Computed values

Ga₂WB₂ (space group Imm2, no. 44), -2.4% biaxial strain in the (100) plane; DFT-LDA (remark: doubtful); density of states within about 0.2 eV of the Fermi level 0.063 states/eV per atom
VHfS₂Se₂, atomically thin sheet; GGA-PBE (remark: doubtful); density of states within about 0.2 eV of the Fermi level 0.431 states/eV per atom; largest spin moment on one atom 1.175 μB
TiGeO₄ (space group P2₁/c, no. 14), -4.5% uniaxial strain along [100]; PET-MAD-S 1.6+D3(BJ) (machine-learned potential); energy relative to the unstrained cell 15.82 meV/atom; uniaxial stress, positive in tension -11.33 GPa
AlAgCoTi (space group P4mm, no. 99), -3.6% biaxial strain in the (001) plane, other dimensions held; MACE-MPA-0 (machine-learned potential); lowest optical phonon at the zone centre (negative if imaginary) 111.1 cm⁻¹
GeNi₄O₇ (space group P6₃, no. 173); PBE+U; formation energy -1.3 eV/atom
insoluble anhydrite (calcium sulphate), +1.6% uniaxial strain along [100], other dimensions held; r2SCAN meta-GGA; energy relative to the unstrained cell 0.928 meV/atom; uniaxial stress, positive in tension 2.057 GPa
Cr3Si-type Ta₃Si, -3% uniaxial strain along [110]; GGA-PBE; density of states within about 0.2 eV of the Fermi level 1.006 states/eV per atom; energy relative to the unstrained cell 9.136 meV/atom; uniaxial stress, positive in tension -6.009 GPa
indium(III) arsenate (InAsO₄) (space group P3₁21, no. 152), +2.4% biaxial strain in the (0001) plane; GGA-PBEsol; energy relative to the unstrained cell 0.765 meV/atom; mean in-plane stress, positive in tension 0.790 GPa
SnCuO₂, atomically thin sheet, +1% uniaxial strain along a shortest lattice vector; GGA-PBEsol; mean distance to the nearest neighbour 1.998 Å; height between the outermost atoms 1.512 Å; shortest distance from O to its first shell of neighbours 1.912 Å; longest distance from O to its first shell of neighbours 1.935 Å
tungsten telluride (WTe₂), atomically thin sheet; GGA-PBEsol; ionization energy 4.7 eV
Hf4GaAlC2 (space group P-6m2); GGA-PBEsol; computed band gap 0.0 eV
SnTi₂PbO₆ (space group P4/mmm, no. 123); GGA-PBE (remark: doubtful); mean electron effective mass 0.64 m_e